polar Pca2₁ phase of ZrO2 with 3.12 cat.% Mg and compensating vacancies on 1.56% of O sites, (001) film, +2% biaxial strain, one Zr31MgO63 SQS, lowest-barrier unconstrained switching path found, 32 f.u. by DFT-LDA (remark: not checked against measurements; the path passes a structure below both polar states; its saddle is one of uniform reversal) → activation barrier for ferroelectric switching 23.5 meV per formula unit
amorphous multicomponent oxide with In, Ga and Zn cations in a mole ratio of 3:1:1, O atom (bonded to 2 In and 1 Ga; 3.80 Å from the defect) at an O vacancy holding one H (charge -1; as H on metal; the missing O was bonded to 2 In and 1 Zn; nearest metals Ga at 1.1 Å, Zn at 1.8 Å, Zn at 2.0 Å, In at 3.3 Å and Zn at 3.4 Å) by HSE06 on r2SCAN geometries (remark: such values missed their lab check; a learned potential made the glass; it may ionize in a larger cell; metals trap two of the electrons, and in HSE06 such forms are almost never as stable as charge +1) → electric quadrupole coupling constant C_Q of the O-17 nucleus 3.11 MHz
Mo(acac)2(ad) → Mo(CH3C(O)CC(CH3)O)(acac)(ad) + H(ad) on the (110) face of molybdenum, acac: acetylacetonate by rev-vdW-DF2 (remark: this method puts whole depositions too far uphill) → ΔE_r (each adsorbed species calculated separately) -0.60 eV
reaction Ti(CH3C(CH3)O)* → Ti* + CH3C(CH3)O* on Si-terminated C54-TiSi2(111) by r2SCAN+rVV10//rev-vdW-DF2 (remark: the same calculation in rev-vdW-DF2 missed its lab check; the barrier may be too low, as DFT didn't follow the whole path) → activation energy (E_a) relative to the adsorbed reactant state 1.58 eV
ordered Sc0.125Al0.875N (Cm, No. 8), tungsten-for-aluminum substitution, ordered alloy, Wyckoff position 2a, coordinated by 4 N at an average distance of 1.91 Å by HSE06 hybrid DFT → no-phonon line energy for electron trapping by the defect in charge state +2 2.90 eV, reorganization energy for electron capture by the q = +2 defect 0.75 eV, average vibrational quantum for electron capture by a centre of charge +2 88 meV, lower limit of the Huang-Rhys parameter for electron capture at q = +2 8.5, classical barrier for nonradiative electron capture in the +2 charge state 1.55 eV, peak emission energy E_em for electron capture at charge +2 (if radiative) 2.15 eV
InGaZnO4 (P2/m, No. 10), fluorine–fluorine complex (F_i–F_O), Ga and Zn ordered in rows, charge +2, spin 1, on the O site with 2 Ga and 2 Zn at a mean 1.99 Å, about C1 symmetry, nucleus: O with 1 Ga at 1.90 Å and 2 Zn at 2.00 Å, 6.61 Å from the atom with the most spin by HSE06 hybrid DFT (remark: the defect's images may have set the spin's place) → ¹⁷O isotropic hyperfine coupling constant -34.0 MHz, ¹⁷O anisotropic HFCC A_aniso (A∥ = A_iso + 2A_aniso) -36.5 MHz, ¹⁷O nuclear quadrupole coupling e²Qq/h -6.42 MHz, EFG asymmetry parameter η 0.59, N↑ − N↓ in the atom's Voronoi cell 0.448 electrons, local s-channel spin population (PAW-sphere projection) 0.012 electrons
the reaction CCN* → CN* + C* on Ru/Si-terminated CsCl-type RuSi(110) by optB88-vdW//rev-vdW-DF2 (remark: not checked against measurements) → ΔE_r (each adsorbed species calculated separately) 0.31 eV
monoclinic HfO2 (P2_1/c, No. 14), gold-for-hafnium substitution, charge +2, spin 1/2, about C1 symmetry, nucleus: Hf with 7 O at 2.02 to 2.24 Å, 2.15 Å from the atom with the most spin by PBEsol on HSE06 geometries → N↑ − N↓ in the atom's Voronoi cell -0.008 electrons
the aqueous cleavage of the Si-O bond of SiH2(OSiH3)-OSiH3 (a cluster model of hydrogen silsesquioxane) by HF with H3O⁺, 3 further explicit waters, etchant at 1 mol/L, its parts already together, associative path by ωB97M-V/SMD//B3LYP-D4 (remark: this method missed its lab check) → Gibbs free energy barrier at 25 °C (largest rise from the reactants or any preceding minimum) 65.6 kJ/mol, log10 of the pseudo-first-order Eyring rate constant per bond in s⁻¹ at 25 °C and 1 mol/L preassociated etchant 1.3
the reaction CH2CHCH2* → CH2CHCH* + H* on Si-terminated IrSi(011) (axes b < a < c) by harmonic transition-state theory on optB88-vdW//rev-vdW-DF2 (remark: the same calculation in rev-vdW-DF2 missed its lab check on barriers) → log10 k_f(200 °C) in s⁻¹ 1.5, log10 k_f(300 °C) in s⁻¹ 3.5, log10 k_f(400 °C) in s⁻¹ 4.9, lg(k_rev/s⁻¹) at 300 °C, site-normalised, unit coverages 4.3
amorphous multicomponent oxide with In, Ga and Zn cations in a mole ratio of 10:1:1, In atom (bonded to 5 O; 3.22 Å from the defect) at interstitial H (charge -1; as a hydroxyl; nearest metals In at 2.6 Å, In at 2.6 Å, In at 2.8 Å, In at 2.9 Å and In at 3.0 Å) by r2SCAN meta-GGA (remark: such values missed their lab check, which had only other elements; a learned potential made the glass; it may ionize in a larger cell; metals trap two of the electrons, and in HSE06 such forms are almost never as stable as charge +1; includes a lasting rearrangement of the glass) → ¹¹⁵In NMR quadrupolar coupling parameter C_Q 223 MHz, EFG asymmetry parameter η 0.54
AlSb (F-43m), intrinsic stacking fault on (111), under 3% tensile strain along the plane's normal, counting the work against that constant stress by r2SCAN meta-GGA → normal displacement across the fault (positive for expansion) 0.022 angstrom, change in electron potential energy across the fault in the direction of the cation face 0.004 eV
polar orthorhombic (Pca21) ZrO2 with Ca on 3.12% of the cation sites and compensating vacancies on 1.56% of the O sites, (111) film at -3% biaxial strain, one quasi-random Zr31CaO63 cell, uniform polarization reversal with oxygen crossing the cation planes, through Pbcm by r2SCAN meta-GGA (remark: the same calculation in r2SCAN+rVV10 missed its lab check; real films switch at far lower fields) → intrinsic coercive field from the maximum slope of the switching path, forward 13.2 MV/cm, intrinsic coercive field from the maximum slope of the switching path, backward 15.6 MV/cm
VN (P-6m2, No. 187), ruthenium diffusion via vacancies, occupying the V lattice site, associated with a missing V atom by HSE06 on r2SCAN geometries (remark: not checked against measurements; a hybrid on so coarse a k-mesh is unreliable in a metal; activation energies built on it missed their lab check) → migration energy along [001] 2.97 eV
reaction Rh(acac)3* → Rh(CH3C(O)CC(CH3)O)(acac)2* + H* on Al/Rh-terminated RhAl(110), acac: acetylacetonate by harmonic transition-state theory on RPBE//rev-vdW-DF2 (remark: the reactant is unbound in this method, so this means little) → log10 k_f(200 °C) in s⁻¹ 4.7, log10 k_f(300 °C) in s⁻¹ 6.2, log10 k_f(400 °C) in s⁻¹ 7.3
amorphous indium gallium oxide with an atomic In:Ga ratio of 1:5, O atom (bonded to 3 Ga at 1.83 to 1.93 Å), non-defective cell, melt-quench realization 1 by r2SCAN meta-GGA (remark: such values missed their lab check; a learned potential made the glass) → electric quadrupole coupling constant C_Q of the O-17 nucleus 4.41 MHz, EFG asymmetry parameter η 0.34
CoCp(CO)2 adsorbed on bare α-Al2O3(0001), 0.73 intact molecules per nm² by r2SCAN+rVV10 → shortest O(adsorbate)-Al(surface) bond length 2.00 angstrom, largest Δr(Co–C) upon adsorption -0.037 angstrom, largest change in C-C bond length on adsorption 0.037 angstrom, largest Δr(C–O) upon adsorption 0.025 angstrom
solid Rh(C15H21Si) (C15H21Si has SMILES CC1=C(C)C(C[Si](C)(C)c2ccc[cH-]2)=C1C), molecular crystal, SG P-1, 4 f.u./primitive cell, hypothetical packing modeled on the Co analog by r2SCAN-D4//rev-vdW-DF2 (remark: the same calculation in rev-vdW-DF2 missed its lab check on differences between like compounds) → electronic sublimation energy (no vibrational corrections) 98.5 kJ/mol, latent heat of sublimation at 298 K, estimated by subtracting 2RT from the static energy 93.6 kJ/mol, change in D4 dispersion energy on sublimation (static, gas minus crystal) 65.5 kJ/mol
monoclinic (P21/c) Hf0.5Zr0.5O2 with Gd on 6.25% of the cation sites, Ce on 3.12% of the cation sites and compensating vacancies on 1.56% of the O sites, stress-free, one quasi-random Zr15Hf14Gd2CeO63 cell by HSE06 on r2SCAN+rVV10 geometries (remark: not checked against measurements; 4f levels left out) → highest occupied level relative to that of the polar Pca2_1 phase, aligned at the anions 0.01 eV, anion-aligned conduction band edge, with the polar Pca21 phase's conduction band edge as zero 0.21 eV
gaseous BCl2(NEt2)⁻, doublet, anion of: dichloro(diethylamino)borane by ωB97X-D3(BJ) (remark: the ion is at best metastable) → zero-point energy 3.945 eV
NO adsorbed on the Al-terminated θ-CuAl2(001) surface by detailed balance with unit sticking on rev-vdW-DF2 (remark: this method missed its lab check on binding energies; some starts fell apart, so it may be short-lived) → common logarithm of the desorption rate coefficient k_des in s⁻¹ at 200 °C -18.2, common logarithm of the desorption rate coefficient k_des in s⁻¹ at 300 °C -12.1, common logarithm of the desorption rate coefficient k_des in s⁻¹ at 400 °C -7.8
C2H2(ads) → CHC(ads) + H(ads) on NiAl(110) with mixed Al/Ni termination by harmonic transition-state theory on RPBE//rev-vdW-DF2 → log10 k_f(200 °C) in s⁻¹ -1.7, log10 k_f(300 °C) in s⁻¹ 1.0, log10 k_f(400 °C) in s⁻¹ 2.9, lg(k_rev/s⁻¹) at 300 °C, site-normalised, unit coverages 5.0, log10 of the reactive sticking coefficient at 300 °C -3.7
alpha-quartz SiO2, interstitial fluorine (F_i) diffusion, path: the lowest for long-range travel along one line, charge -1 by HSE06 hybrid DFT (remark: a rival form or path lies close; not checked against measurements) → migration volume ΔV_m = ∂E_m/∂P -10.5 Å3, strain derivative of the migration barrier for biaxial strain in the (001) plane (tensile positive) 67 meV/%, (∂E_m/∂ε)_min over orientations, uniaxial stress along [100], tension positive 27 meV/%, (∂E_m/∂ε)_max over orientations, uniaxial stress along [100], tension positive 35 meV/%
CsCl-type CuBe, r2SCAN-relaxed structure by r2SCAN + Boltzmann transport with a constant relaxation time (remark: this method missed its lab check on Hall coefficients for a constant mean free path) → initial slope dρ_H/dB of the ordinary Hall resistivity at 295 K (negative if electron-like) 0.317 ×10⁻¹⁰ m³/C